DFT results

* Co1 Si1(100) surface [Pnma, no. 62], 5.3 Å thin film: DFT-LDA density of states within about 0.2 eV of the Fermi energy 1.155 states/eV per atom, spin polarisation in the vicinity of the Fermi level -39.17 %, largest atomic spin magnetic moment 0.777 μB
* Al2 Cr1 Ir1 [Fm-3m, no. 225]: DFT (PBEsol) density of states within about 0.2 eV of the Fermi energy 0.587 states/eV per atom, mean Fermi velocity ⟨v$_F$⟩ 2.556 10⁵ m/s, spin polarisation in the vicinity of the Fermi level -76.94 %, polycrystalline shear modulus in the Voigt-Reuss-Hill approximation 90.83 GPa, VRH Young's modulus 234.7 GPa, elastic tensor component C$_{11}$ 263.7 GPa
* Al2 Cu3 Ti1(10-10) surface [P6$_3$/mmc, no. 194], 10.6 Å thin film: hybrid DFT (HSE06) density of states within about 0.2 eV of the Fermi energy 0.440 states/eV per atom
* Ba1 Cu1 Si1(100) surface [P4/nmm, no. 129], 6.2 Å thin film: hybrid DFT (HSE06) density of states within about 0.2 eV of the Fermi energy 0.444 states/eV per atom
* Sb1 Zr2(100) surface [I4/mmm, no. 139], 8.2 Å thin film: DFT (PBEsol) density of states within about 0.2 eV of the Fermi energy 1.100 states/eV per atom
* BaAuSn3 [I4mm]: DFT (PBEsol) density of states within about 0.2 eV of the Fermi energy 0.265 states/eV per atom
* Nb4 Ta3(110) surface [I4/mmm, no. 139], 11.6 Å thin film: HSE12s (remark: doubtful) density of states within about 0.2 eV of the Fermi energy 1.214 states/eV per atom
* Ni1 Si1 Ta1(10-11) surface [R-3m, no. 166], 13.2 Å thin film: DFT (PBEsol) density of states within about 0.2 eV of the Fermi energy 0.754 states/eV per atom